Computed values

Crystal	System	Theory	Remark	Result
CFO(ads) on Mo(110)	-	RPBE//rev-vdW-DF2	the same calculation in rev-vdW-DF2 missed its lab check	reaction energy of formation from gaseous H$_{2}$O, CH$_{4}$, HF and H$_{2}$ 1.68 eV
self-trapped holes (a peroxide at charge +2) in amorphous InGaZnO4 of low density (4.75 g/cm³)	on atoms within a few Å of an O site at the top of the valence band, originally bonded to Zn at 1.91 Å, Zn at 1.98 Å, In at 2.06 Å, Fermi level at the conduction band minimum, against the perfect film	HSE06 (relaxed in HSE06)	a learned potential made the glass; not checked against measurements, and a related check on crystals missed; one site in one model	E$_{f}$ (q = +2) 4.00 eV; E$_{f}$ (q = +1) 1.91 eV
cyclo[C(CC)CCHCCHCH](ads) on Ru(10-11)	-	r2SCAN+rVV10//rev-vdW-DF2	the same calculation in rev-vdW-DF2 missed its lab check	formation energy relative to CH$_{4}$(g) and H$_{2}$(g) 9.02 eV